Computed values

InGaZnO₄ (amorphous), O atom (bonded to 1 In, 1 Ga and 1 Zn; 2.95 Å from the defect) at an O vacancy holding one H (charge +1; as H on metal; the missing O was bonded to 3 In; nearest metals In at 2.0 Å, In at 2.1 Å, In at 2.3 Å, Zn at 3.1 Å and In at 3.1 Å) by HSE06 on r2SCAN geometries (remark: such values missed their lab check; a learned potential made the glass) → C_Q (e²qQ/h) of ¹⁷O 4.64 MHz
gas-phase dissociative electron attachment e⁻ + iPrNH2 → CH3CHNH2 + CH3⁻, parent molecule: isopropylamine by ωB97M-V//ωB97X-D3(BJ) (remark: not checked against measurements) → thermodynamic threshold energy at 0 K 3.42 eV
OH-terminated amorphous SiO₂ (4.1 OH nm⁻²), reaction O-H* + TaCl5 → O-TaCl4* + HCl at a full inhibitor layer of (dimethylamino)trimethylsilane (bound by SiMe3(NMe2) + H* → SiC3H9* + C2H7N; 2.8 per nm²), less one molecule per cell,, 1.45 nm² cell, gas at 10 Pa by transition-state theory on ωB97M-V//r2SCAN+rVV10 (remark: not checked against measurements; one patch of a glass that a learned potential made; the slab has a lower form; with estimated vibrations) → lg(r_net / s⁻¹) per site, competing pathways excluded, T = 250 °C 0.0, lg(r_net / s⁻¹) per site, competing pathways excluded, T = 400 °C -0.1, lg(r_net / s⁻¹) per site, competing pathways excluded, T = 550 °C -0.2
formation of the MoF₃Cl⁺/F⁻ ion pair in electron collisions with free MoF₄Cl molecules by PBE0-D3(BJ)//ωB97X-D3(BJ) (remark: not checked against measurements) → thermodynamic threshold energy at 0 K 9.85 eV
NH₂/NH₃-terminated GaN(0001) (3:1 ratio, one ligand on every top Ga), etch step *Ga + *NH2 + HF(g) → *Ga-F + NH3(g) (HF turning NH2 into NH3), 1.05 nm² cell by rev-vdW-DF2//r2SCAN+rVV10 (remark: not checked against measurements; a barrierless path may exist; a higher saddle may lie on the way; the polar slab has an unscreened field; the saddle covers only a later part of the step) → Ea from the initial state of the path 1.19 eV, TS energy relative to separated reactants 0.32 eV
cubic yttrium(III) oxide, Y-site Pb, on the 8a site with 6 O neighbours at a mean 2.28 Å by DFT-r2SCAN → Q_Bader(Pb), q = +1 2.10 e, Q_Bader(Pb), q = -1 1.31 e, Q_Bader(Pb), q = -2 0.80 e, Q_Bader(Pb), q = -3 0.25 e
gaseous BeI2 by PBE0-D3(BJ) → molecular dipole 0.00 D, E_HOMO -8.01 eV, calculated HOMO–LUMO gap 6.99 eV, zero-point vibrational correction 8.5 kJ/mol, standard-state entropy at 298 K 291 J/(mol K), calculated harmonic wavenumber of the strongest IR absorption band 889 cm⁻¹
the reaction CH3C(C)CHC(CH3)CHO* → CH3C(C)CC(CH3)CHO* + H* on Ru(10-11) by r2SCAN+rVV10//rev-vdW-DF2 (remark: not checked against measurements) → ΔEr (each adsorbed species calculated separately) -0.35 eV